With r²SCAN, we obtain for Si on Ge's site next to interstitial O in diamond-cubic Ge in Fd-3m (at the measured lattice, charge 0, Cs symmetry, local vibrational mode: the 3rd highest of 4, mainly a stretch of Ge-Si) a harmonic wavenumber of 415 cm-1, a harmonic wavenumber (64-site cell, one k-point) of 416 cm-1 and a harmonic wavenumber (³⁰Si in place of ²⁸Si at the defect's Si) of 404 cm-1.

Calculations on a nitrogen vacancy defect adjacent to a scandium-for-gallium substitution in hexagonal GaN (charge +2, spin 1/2, about Cs symmetry, nucleus: Ga with 3 N at 1.88 to 1.89 Å, 3.35 Å from the atom with the most spin) with PBEsol on HSE06 geometries (remark: the isotropic part lacks core polarization) yield an isotropic ⁶⁹Ga hyperfine coupling a of -11.5 MHz and an axial ⁶⁹Ga hyperfine coupling b (A∥ = a + 2b) of 18.7 MHz.

With transition-state theory on r²SCAN+rVV10, we obtain for the reaction WF5* → WF4* + F* (further dissociation; following WF6 → WF5* + F*; the grafted W is bonded to one N of the surface) on clean TiN(100) (1.16 nm² surface cell) (remark: not checked against measurements; its electronic state is in doubt) a log10 of the rate constant of crossing the barrier in s⁻¹ (100 °C) of -5.0, a log10 of the rate constant of crossing the barrier in s⁻¹ (200 °C) of -1.3, a log10 of the rate constant of crossing the barrier in s⁻¹ (300 °C) of 1.2 and a log10 of the rate constant of crossing the barrier in s⁻¹ (400 °C) of 2.9.

Calculations on the reaction Zr(OCH3)* + F* + Si(CH3)3(OCH3)(g) → Zr(OCH3)2* + SiF(CH3)3(g) at a top Zr atom (originally bonded to 6 F; already out on the surface, 6.4 Å from its lattice site) on fluorinated monoclinic ZrO2(-111), with 18.0 F per nm² (in a rebuilt form of the surface, 1.33 nm² cell) with r²SCAN+rVV10 (remark: not checked against measurements; includes a rearrangement of the surface; the surface has many rebuilt forms, and lower ones may exist; the surface is metastable, as it has a lower form) yield a reaction energy of the ligand's uptake of -0.57 eV.

With HSE, we obtain for Ta on Al's site in α-Al2O3 in R-3c (net spin 1 μB at charge -3 and 0 μB at charge -4, in a metastable form at charge -4) (remark: one charge is never the lowest (negative U)) a transition level above valence band (-3/-4) of 8.11 eV and a transition level below conduction band (-3/-4) of 0.01 eV.

With ωB97X-D3(BJ), we obtain for the post-reaction adduct of the vapor-phase protonolysis Sn(N(CH3)2)4 + N2H4 → Sn(N(CH3)2)3(NH2NH) + HN(CH3)2 (2S+1 = 1) a H-N distance (bond that the reaction forms) of 1.02 Å and a H-N Mayer bond order (bond that the reaction forms) of 0.93.

With DD-PBE0 + transition-state theory with r²SCAN prefactors, we obtain for a-Ga-Zn-O (Ga:Zn = 1:1) containing an H_i defect (realization no. 7 of the 162-atom cell) (remark: a learned potential made the glass; the activation energy is too high, to judge by measurements) a log10 of the defect's diffusivity in cm²/s (at 100 °C, Fermi level at the conduction band minimum, with trapping at charge -1) of -27.3, a log10 of the defect's diffusivity in cm²/s (at 200 °C, Fermi level at the conduction band minimum, with trapping at charge -1) of -21.9, a log10 of the defect's diffusivity in cm²/s (at 300 °C, Fermi level at the conduction band minimum, with trapping at charge -1) of -18.3 and a log10 of the defect's diffusivity in cm²/s (at 400 °C, Fermi level at the conduction band minimum, with trapping at charge -1) of -15.8.

With HSE06-D3(BJ)//r²SCAN+rVV10, we obtain for the reaction AsH2C(CH3)3(g) + CH3* → AsHC(CH3)3* + CH4(g) (exchange with a surface group; the molecule's H atom bonds to the surface group's C atom, and the rest of the molecule stays on the surface) at a surface In atom at the trench's edge on InAs (001) (beta2(2x4) reconstruction, otherwise clean) (co-adsorbed H on an adjacent As, slab supercell with 2.96 nm² surface area per side) (remark: not checked against measurements) an adsorption energy before reaction (negative if bound) of -1.23 eV, a reaction energy (from the separated reactants to the separated products) of -0.91 eV, a reaction energy (from the separated reactants to the adsorbed products, before desorption) of -1.21 eV and a desorption energy of the gaseous product of 0.30 eV.

Calculations on ZnO in the flat-layer P6_3/mmc-type hexagonal structure (planarity imposed), cation sites 4.17% occupied by La and 2.08% vacant for charge neutrality (fully relaxed, single Zn45La2O48 SQS) with GGA-PBEsol (remark: not checked against measurements) yield an energy relative to the wurtzite phase of 126.2 meV per formula unit.

Calculations on an O atom (in C6H13O3V; bonded to C and V) of the adsorbed product of the step O-VO(OiPr)2* + H → O-VO(OiPr)(OCMe2)* + H2 (earlier: VO(OiPr)3 binds at O-H and loses OiPr as iPrOH) on α-cristobalite SiO2(101) with 4.9 single silanols per nm² (coverage 0.61 per nm²) with r²SCAN on r²SCAN+rVV10 geometries (remark: the product may have lower forms) yield a Bader charge of O (ground state) of -1.17 e.

With binary-encounter-Bethe (BEB) theory on Hartree-Fock orbitals with an ωB97M-V threshold, we obtain for gaseous YH(OiPr)2 (name: hydridodiisopropoxoyttrium) (remark: not checked against measurements) a total electron-impact ionization cross section at 70 eV of 23.1 Å², a total electron-impact ionization cross section at 100 eV of 22.8 Å², a total electron-impact ionization cross section at 200 eV of 18.4 Å², a total electron-impact ionization cross section at 500 eV of 10.9 Å² and a total electron-impact ionization cross section at 1000 eV of 6.66 Å².

Calculations on the ligand transfer F* + SiHCl(CH3)2 → Cl* + SiHF(CH3)2, which hands Cl to the added Al atom (originally bonded to 5 F) on (01-12) face of α-AlF3 after addition of one AlF3 formula unit (1.92 nm² surface cell) with rev-vdW-DF2//r²SCAN+rVV10 (remark: not checked against measurements) yield an energy of the most strongly bound state found (relative to the separated reactants) of -1.44 eV and a reaction energy (from the most strongly bound state found to the separated products) of 1.40 eV.

With r²SCAN, we obtain for rhombohedral (R3m) InGaZnO4 in which 6.25% of the Zn is replaced by B ([B] = 7.7×10²⁰ cm⁻³) (periodically doped crystal, Ga and Zn segregated by layer, neutral dopants in a Cs configuration, cell held at the pristine r2SCAN size and shape, no spin-orbit interaction) (remark: not checked against measurements) a calculated band gap of the undoped host of 1.746 eV.

Calculations on the etch step *HfF5 + HF(g) → *HfF5-F + H (on 1 O) (HF splitting its H-F bond) on amorphous HfO2 with 6.7 F per nm² (at a site where one Hf atom starts bonded to F at 1.89, F at 2.06, F at 2.09, F at 2.15, F at 2.16, O at 1.96 Å, 1.19 nm² cell) with HSE06-D3(BJ)//r²SCAN+rVV10 (remark: not checked against measurements; one patch of a glass that a learned potential made; one site of one small amorphous model; the surface is metastable, as it has a lower form) yield an activation barrier (from the adsorbed state) of 0.30 eV, a transition-state energy (relative to the separated reactants) of -0.12 eV and a reverse barrier of 0.28 eV.

With HSE06 on r²SCAN geometries, we obtain for an O atom (bonded to 2 In and 1 Zn at 1.93 to 2.10 Å) in amorphous In-Zn-O with In:Zn = 5:1 (non-defective cell, melt-quench realization 7) (remark: such values missed their lab check; a learned potential made the glass) a quadrupole coupling C_Q of ¹⁷O of 4.75 MHz.

Calculations on adsorbed N atom on the bare (111) surface of silver (θ = 0.87 nm⁻²) with RPBE yield a shortest bond from adsorbate N to surface Ag of 2.10 Å.

Calculations on an O atom (bonded to 2 Ga and 1 Zn; 3.47 Å from the defect) at interstitial H (charge +1; as a hydroxyl; nearest metals Zn at 2.4 Å, In at 2.7 Å, In at 2.8 Å, Zn at 2.9 Å and Ga at 3.2 Å) in amorphous In-Ga-Zn-O (In:Ga:Zn = 1:4:1) with HSE06 on r²SCAN geometries (remark: such values missed their lab check; a learned potential made the glass) yield a quadrupole coupling C_Q of ¹⁷O of 5.16 MHz.

With optB86b-vdW on r²SCAN geometries, we obtain for solute Fe atoms in RuSi in Pm-3m, no. 221 (Δμi ≤ 0 and vacancy E_f ≥ 0 as the only bounds on the rich limits, no limits from other compounds) (remark: not checked against measurements) an equilibrium activation energy of diffusion as an interstitial, from its most stable site (Ru-rich) of 5.63 eV and an equilibrium activation energy of diffusion as an interstitial, from its most stable site (Si-rich) of 6.23 eV.

Calculations on a Zn atom (bonded to 4 O at 1.93 to 2.11 Å) in amorphous In-Ga-Zn-O (In:Ga:Zn = 5:1:6) (non-defective cell, melt-quench realization 6) with HSE06 on r²SCAN geometries (remark: such values missed their lab check; a learned potential made the glass) yield a quadrupole coupling C_Q of ⁶⁷Zn of 29.7 MHz.

Calculations on a free-standing 2.96 nm thick (111) film of Ta in Im-3m (31 atomic layers, 300 K, current along [1-21]) with RPBE on rescaled r²SCAN geometries (remark: not checked against measurements; functionals differ widely on its moments) yield a ballistic conductance per width of 30.4 G₀/nm, a ballistic conductance per cross-sectional area of 0.788 ×10¹⁵ S/m², a ratio to the bulk's ballistic conductance per area of 0.464 and a ratio to the bulk's conductivity (at the same constant relaxation time) of 0.240.

With rev-vdW-DF2, we obtain for an ordered monolayer of the amine C4H11N (R-NH2 → RNH2*, R = butyl) on clean Cu(110) (2-molecule cell, 4.46 molecules/nm²) (remark: this kind of calculation missed its lab check; such tilts were far too large) a mean tilt of the tails from the surface normal of 32 degrees.

With rev-vdW-DF2, we obtain for an ordered monolayer of the carboxylic acid C7H6O2 (R-COOH → RCOO* + H*, R = phenyl, H* on a surface anion) on bare SnO2(110) in the rutile structure (2-molecule cell, 4.66 molecules/nm²) (remark: this kind of calculation missed its lab check; sensitive to the slab's thickness; such changes were mostly too negative) a change in work function on coating (the step in the vacuum level, with no band bending) of -1.94 eV.

Calculations on the reaction Al(iPr-amd)(CH3)2* → Al(iPr-amd)(CH3)* + CH3* on Co(0001) (iPr-amd: N,N'-diisopropylacetamidinate) with r²SCAN+rVV10//rev-vdW-DF2 (remark: the same calculation in rev-vdW-DF2 missed its lab check; its magnetic state may differ from rev-vdW-DF2's; no saddle, as the path falls straight to the products) yield an energy of the proposed path's top above the adsorbed reactant of 0.03 eV and an energy of the proposed path's top relative to the gas-phase reactant of -1.28 eV.

Calculations on a substitutional tellurium impurity adjacent to a substitutional aluminum impurity in Si-I (lowest-energy structure taken separately for each charge) with HSE yield a relaxation volume (charge +1, Fermi level at the valence band top) of 17.4 Å³, a relaxation volume (charge +1, Fermi level at the conduction band bottom) of 14.6 Å³, a slope of the formation energy with tensile biaxial strain in the (001) plane (charge +1, Fermi level at the valence band top) of -134 meV/%, a slope of the formation energy with tensile strain under uniaxial stress along [110] (charge +1, Fermi level at the valence band top, minimum over orientations) of -68 meV/% and a slope of the formation energy with tensile strain under uniaxial stress along [110] (charge +1, Fermi level at the valence band top, maximum over orientations) of -57 meV/%.

Calculations on Si–Ge bond cleavage in SiF3-Ge(SiH3)3 (a cluster model of SiGe) by F⁻ in aqueous solution (1 M etchant, 3 more waters treated explicitly, associative channel, distinct from the lowest-lying path found) with LC-ωPBE-D3(BJ)/SMD//B3LYP-D4 (remark: this method missed its lab check; rough, as a constrained structure stands in for a saddle; ωB97M-V's barriers for Ge and SiGe are far above those from measured etch rates) yield a Gibbs energy barrier at 25 °C (largest rise from the reactants or any minimum reached first) of 41.9 kJ/mol.

Calculations on Co_Ti at the (113) twin boundary in C54 TiSi2 (one solute atom per 0.72 nm², substituted for Ti lying 1.2 Å from the boundary plane, a and c taken as the shortest and longest axes) with r²SCAN (remark: not checked against measurements) yield a segregation energy from a substitutional site in bulk TiSi2 (negative if bound) of -1.83 eV.

Calculations on gas-phase ligand exchange between HfH2F2 and SiH4 to form HfH3F and SiH3F with CCSD(T)//ωB97X-D3(BJ) (remark: not checked against measurements; the saddle lies below the separated products; its basis overbinds saddles with such heavy atoms, so the barrier is probably too low) yield an activation enthalpy at 298 K (from separated reactants, singlet path) of 101.4 kJ/mol.

With r²SCAN, we obtain for an O atom (neighbours In at 2.08 Å (which has 4 O), In at 2.10 Å (6 O), In at 2.15 Å (5 O); 2.6 Å from the defect) at an O vacancy holding two H (charge 0; as two H on metals; the missing O was bonded to 2 In and 2 Ga; nearest metals Ga at 2.2 Å, In at 2.3 Å, In at 2.4 Å, Ga at 2.5 Å and In at 3.4 Å) in amorphous In-Ga-Zn oxide (In:Ga:Zn = 2:3:1) (remark: not checked against measurements; a learned potential made the glass; with the core hole its sign may differ) an initial-state O 1s binding-energy shift (relative to its element's mean in the defect-free film) of -0.78 eV and an initial-state O 1s binding-energy shift (relative to the same atom without the defect) of -0.38 eV.

Calculations on (0001)-oriented wurtzite GaN between shorted (110)-oriented vanadium electrodes (thickness 8 cation planes, bcc V lattice-matched to the film, single-domain) with r²SCAN+rVV10 (remark: this method missed its lab check; an interface reacted; a band edge is near the Fermi level in r2SCAN+rVV10, so carriers may spill into the film; includes any change in the interface's bonding) yield a change in the electron barrier on polarization switching (pointing away from the electrode minus toward it) of -1.18 eV and an effective screening length of -0.037 Å.

With r²SCAN, we obtain for an O atom (bonded to 3 In; 3.64 Å from the defect) at interstitial H (charge +1; as a hydroxyl; nearest metals In at 2.5 Å, In at 2.7 Å, In at 2.9 Å, In at 3.2 Å and In at 3.3 Å) in amorphous In-Ga-O with In:Ga = 3:1 (remark: such values missed their lab check; a learned potential made the glass) a quadrupole coupling C_Q of ¹⁷O of 4.99 MHz and a field-gradient asymmetry η of 0.22.

Calculations on Mo on Ru's site in Ru in P63/mmc (96-site supercell) with r²SCAN yield a magnetic moment of Mo of 0.00 μB.

With LC-ωPBE-D3(BJ)/SMD//B3LYP-D4, we obtain for aqueous oxalic acid attack breaking the Ta-O bond of TaO(OH)2-OTaO(OH)2 (Ta2O5 cluster model) (extra explicit waters: 3, etchant: 1 M, path: new group binds to the metal first) (remark: this method missed its lab check; includes the metal's uptake of water; the metal may hold too few waters; forms with a further bridge, which can be much lower, were left out) a Gibbs energy of the third intermediate relative to the separated reactants (with the bond whole and a new group other than water on the metal, 25 °C) of -130.3 kJ/mol, a Gibbs energy of the fourth transition state relative to the separated reactants (Ta-O breaks, 25 °C) of -90.5 kJ/mol and a Gibbs energy of the product complex relative to the separated reactants (25 °C) of -122.2 kJ/mol.